Computed values

Task: estimate the PBEsol+D3 result for a nanosheet of 2H beta-gallium selenide (2-layer).
Answer: electron affinity χ 3.84 eV
As measured, GaSe (phase not stated) has an electron affinity of 3.35 eV.

Q: What does DFT-PBEsol give for the (11-20) surface of hexagonal ordered Ta0.25Nb0.75N (space group #187) (5.9 Å thin film)?
A: The γ_surf is 2.88 J m⁻².

Q: What does DFT-HSE06 give for the neutral point defect V_Sb in a sheet of BiSbSeTe2 (supercell of 35 atoms) (remark: doubtful)?
A: The ionization potential is 5.72 eV.

Task: estimate the r2SCAN+D3(BJ) result for monoclinic ordered In0.5Ga0.5N (space group #12) (remark: doubtful).
Answer: average electron effective mass 0.26 mₑ